DFT results

crystal & space group & system & functional & result \\
\hline
MgGaZrN₃ & R3m & - & r²SCAN & mean atomic volume 11.6 Å3/atom \\
Tl₄CO₄ & I4̄ & - & the learned potential PET-MAD, at its own relaxed structure and not DFT's & mean atomic volume of the MLFF-optimized structure 21.88 Å3/atom; MLFF-predicted E_form after MLFF relaxation -0.856 eV/atom; MLIP energy above competing phases (MLIP-relaxed structures) 190 meV/atom \\
Sr4Ni2O7 & C2/m & - & r²SCAN & formation enthalpy -2.33 eV/atom \\
Cr₂VTe₃ & P6₃/mcm & - & r2SCAN+rVV10 & formation enthalpy -0.43 eV/atom \\
SrGaO & C2/m & - & r²SCAN & crystal density 5.07 g/cm3; energy above the convex hull of competing phases 88 meV/atom; atomization energy per atom 4.41 eV/atom; D(E_F) 0.10 per eV per atom \\
CrVO₃ & R3c & - & r2SCAN+DMFT at 600 K, paramagnetic & maximum DMFT instantaneous local moment √⟨m_z²⟩ 3.00 μB; largest persistent on-site moment along one axis in the paramagnetic DMFT solution 2.86 μB; paramagnetic bandgap E_g calculated with DMFT 1.2 eV \\
CaLa₂Po₄ & P2/m & - & r²SCAN & net magnetization 0.00 μB/atom \\
HfB & Cmcm & - & r²SCAN & mean atomic volume 12.9 Å3/atom \\
ZnTiN2 & Pmc21 & - & r²SCAN & net magnetization 0.00 μB/atom \\
Cs₃Au₃Bi₂ & P2₁/m & - & r²SCAN & formation enthalpy -0.48 eV/atom \\
In₂Te₅(I) & Cc & - & HSE06, with r2SCAN's spin-orbit correction & calculated bandgap of the PV cell absorber 1.23 eV \\
InSbTe₂ & R3̄m & start: HSE06 & G0W0@HSE06 with spin-orbit coupling & G₀W₀ margin of the topological class 0.48 eV; signed inversion gap at the G0W0 level (negative when bands are inverted) 0.48 eV; persistent inversion energy in the single-shot GW approximation 0.48 eV \\